Calculated properties

FeB-type manganese monoboride (#62), +1% uniaxial strain along [100] by PBE → maximum first-shell bond length around manganese 2.223 Å, average lateral strain -0.254 %
Mn₅O₈ (#12), +1% biaxial strain in the (001) plane by PBEsol (remark: doubtful: this method may have relaxed the cell to another structure than the given one) → maximum first-shell bond length around manganese 2.096 Å, strain along the (001) plane normal -0.782 %
Cd₂MnSeTe₂ (#44) by PBEsol → maximum first-shell bond length around manganese 2.699 Å
MnFe₄Co₃ (#6), -0.5% uniaxial strain along [001] by PBEsol → maximum first-shell bond length around manganese 2.446 Å, average lateral strain 0.113 %
MnSiO₄ (#65), +1% biaxial strain in the (001) plane by PBE → maximum first-shell bond length around manganese 1.964 Å, strain along the (001) plane normal -0.558 %
Mn₂CoO₃ (#71) by PBEsol → maximum first-shell bond length around manganese 2.144 Å
MnFe₂Ni₃ (#47), -0.75% biaxial strain in the (100) plane by PBEsol → maximum first-shell bond length around manganese 2.468 Å, strain along the (100) plane normal 0.402 %
Ba₂MnVO₆ (#25), +1.5% biaxial strain in the (001) plane by PBEsol → maximum first-shell bond length around manganese 2.066 Å, strain along the (001) plane normal -1.250 %
zeta-Mn2N (Pbcn) by PBE → maximum first-shell bond length around manganese 1.961 Å
MnTe (P63/mmc), +0.75% shear strain between [0001] and [1-100] by PBEsol (remark: doubtful) → maximum first-shell bond length around manganese 3.120 Å
manganese(II) iodide (MnI₂) (#12), -1.6% uniaxial strain along [010] by rev-vdW-DF2 → maximum first-shell bond length around manganese 2.905 Å, average lateral strain 0.392 %
MnCoPdNi (Pmm2), +1.5% biaxial strain in the (001) plane by PBEsol → maximum first-shell bond length around manganese 2.741 Å, strain along the (001) plane normal -0.982 %
manganese(II) bromide (MnBr₂) (#12), at 4.5 GPa by rev-vdW-DF2 → maximum first-shell bond length around manganese 2.625 Å, (V − V_0)/V_0 -12.51 %